SevenNet-l3i5 (machine-learned potential) run on CaRhNiSn₂ (space group I4̄m2) finished: lowest zone-center optical phonon frequency (negative if imaginary) = 18.77 cm⁻¹